DFT results

vdW-DF-C09 gives AlNi4Y2Si3 (space group P-4m2) a density of states within about 0.2 eV of the Fermi energy of 0.547 states/eV per atom. DFT (r2SCAN) gives GaPdMg (space group I4mm) a density of states within about 0.2 eV of the Fermi energy of 0.270 states/eV per atom, a ⟨vF⟩ of 8.847 10⁵ m/s, a Voigt–Reuss–Hill shear modulus of 42.27 GPa, a Hill-averaged Young's modulus of 110.4 GPa, an elastic tensor component C11 of 132.3 GPa and an elastic tensor component C12 of 102.3 GPa. SG4 predicts that PdFe2Ti3 (space group P4/mmm) (+1% biaxial strain in the (001) plane) has a density of states within about 0.2 eV of the Fermi energy of 0.760 states/eV per atom, a strain energy of 2.423 meV per atom and a ⟨σ∥⟩ (tension positive) of 2.575 GPa. DFT (r2SCAN) predicts that Pt4MoTa (space group Pmmm) has a density of states within about 0.2 eV of the Fermi energy of 0.549 states/eV per atom. DFT (PBEsol) predicts that Ni2Pt2Pd3Fe3 (space group Pm) (+3.6% shear strain between [100] and [010]) has a density of states within about 0.2 eV of the Fermi energy of 0.958 states/eV per atom, a spin polarization around the Fermi energy of -55.58 %, a maximum spin magnetic moment on a single atom of 2.955 Bohr magnetons, a strain energy of 4.095 meV per atom and a τ of 2.816 GPa. optB88-vdW predicts that PdAgCo4 (space group P4/mmm) has a density of states within about 0.2 eV of the Fermi energy of 0.947 states/eV per atom, a spin polarization around the Fermi energy of -64.99 % and a maximum spin magnetic moment on a single atom of 1.704 Bohr magnetons. DFT (LDA) gives trinickel silicide (space group Pm-3m) (-2% biaxial strain in the (110) plane) a density of states within about 0.2 eV of the Fermi energy of 0.503 states/eV per atom, a ⟨vF⟩ of 1.593 10⁵ m/s, a strain energy of 12.54 meV per atom and a ⟨σ∥⟩ (tension positive) of -10.02 GPa. HSE12s predicts that D019 InNi3 has a density of states within about 0.2 eV of the Fermi energy of 0.359 states/eV per atom, a spin polarization around the Fermi energy of -34.84 % and a maximum spin magnetic moment on a single atom of 0.901 Bohr magnetons. DFT (PBEsol) gives Pd3PtCo4 (space group R3m) a density of states within about 0.2 eV of the Fermi energy of 0.992 states/eV per atom, a spin polarization around the Fermi energy of -57.22 % and a maximum spin magnetic moment on a single atom of 1.876 Bohr magnetons. DFT (PBEsol) gives SnY2C (space group P6_3/mmc) (-1.2% uniaxial strain along [11-20]) a density of states within about 0.2 eV of the Fermi energy of 0.399 states/eV per atom, a strain energy of 1.453 meV per atom and an applied uniaxial stress (σ > 0 for tension) of -1.718 GPa. DFT (PBEsol) predicts that rock salt yttrium arsenide (on the lattice of NpAs) has a density of states within about 0.2 eV of the Fermi energy of 0.118 states/eV per atom. TM predicts that cesium hexabromouranate(IV) (space group Fm-3m) (remark: doubtful) has a density of states within about 0.2 eV of the Fermi energy of 1.049 states/eV per atom and a spin polarization around the Fermi energy of 100 %. TM predicts that SnAgGe2Te4 (space group P2/m) has a density of states within about 0.2 eV of the Fermi energy of 0.448 states/eV per atom. DFT (LDA) gives MoPt (space group Pmma) a density of states within about 0.2 eV of the Fermi energy of 0.759 states/eV per atom and a ⟨vF⟩ of 3.663 10⁵ m/s. DFT (PBEsol) gives Cr4Ta3Hf (space group P4/mmm) a density of states within about 0.2 eV of the Fermi energy of 1.284 states/eV per atom. r2SCAN+rVV10 gives Os2YGeP (space group I4mm) a density of states within about 0.2 eV of the Fermi energy of 0.345 states/eV per atom. DFT (LDA) gives NbNaCs2OF5 (space group I4mm) a density of states within about 0.2 eV of the Fermi energy of 0.542 states/eV per atom. MS1 predicts that PtAu2Ag4 (space group Cmmm) has a density of states within about 0.2 eV of the Fermi energy of 0.302 states/eV per atom. DFT (PBEsol) predicts that SnV (space group P6/mmm) (+1% biaxial strain in the (10-10) plane) has a density of states within about 0.2 eV of the Fermi energy of 0.840 states/eV per atom, a strain energy of 2.739 meV per atom and a ⟨σ∥⟩ (tension positive) of 2.288 GPa. DFT (r2SCAN) gives VMn2CoO6 (space group P1) (on the lattice of CoMn2NbO6) (remark: doubtful) a density of states within about 0.2 eV of the Fermi energy of 0.148 states/eV per atom, a spin polarization around the Fermi energy of -99.70 % and a maximum spin magnetic moment on a single atom of 3.978 Bohr magnetons. PBEsol+SOC predicts that Ni2NbMg (space group Fm-3m) has a density of states within about 0.2 eV of the Fermi energy of 0.977 states/eV per atom. WC predicts that SrC6 (space group Pm-3m) (remark: doubtful) has a density of states within about 0.2 eV of the Fermi energy of 0.487 states/eV per atom. r2SCAN+D3(BJ) predicts that Sn2TaSe6 (space group C2/m) has a density of states within about 0.2 eV of the Fermi energy of 0.194 states/eV per atom. DFT (LDA) predicts that ZrYBa2O6 (space group C2/m) (remark: doubtful: the average over energy may be far from the value at the Fermi level itself, and can even change the other way) has a density of states within about 0.2 eV of the Fermi energy of 1.016 states/eV per atom.